Computed values

Q: What does r²SCAN give for Ac₄CIIrTe [P3m1]?
A: The density is 8.57 g/cm³, the energy above competing phases is 103 meV/atom, the cohesive energy is 5.07 eV/atom and the states at Fermi level is 0.29 per eV per atom.

Task: estimate the r²SCAN result for BaPd₄Sb₄ [I4/m].
Answer: density 8.52 g/cm³, energy above competing phases 99 meV/atom, cohesive energy 3.75 eV/atom and states at Fermi level 0.46 per eV per atom

Task: estimate the r²SCAN result for CGaGeN [R3m].
Answer: density 6.00 g/cm³, energy above competing phases 213 meV/atom and cohesive energy 4.89 eV/atom

Q: What does r2SCAN+rVV10 give for Bi3SbS6 [Pc]?
A: The density is 5.83 g/cm³ and the cohesive energy is 3.22 eV/atom.

Task: estimate the r²SCAN result for CN₂Nb₄ [C2/m].
Answer: density 8.04 g/cm³, energy above competing phases 129 meV/atom, cohesive energy 7.03 eV/atom and states at Fermi level 0.42 per eV per atom

Q: What does r²SCAN give for CdCuTe₂Tl [Pnma]?
A: The density is 7.46 g/cm³, the energy above competing phases is 52 meV/atom and the cohesive energy is 2.63 eV/atom.

Q: What does r²SCAN give for O₆RaRbWY [F4̄3m]?
A: The density is 7.57 g/cm³, the energy above competing phases is -1 meV/atom and the cohesive energy is 6.08 eV/atom.

Q: What does r2SCAN+rVV10 give for K₄Pt [R3̄m]?
A: The density is 2.36 g/cm³, the energy above competing phases is 144 meV/atom, the cohesive energy is 1.90 eV/atom and the states at Fermi level is 0.38 per eV per atom.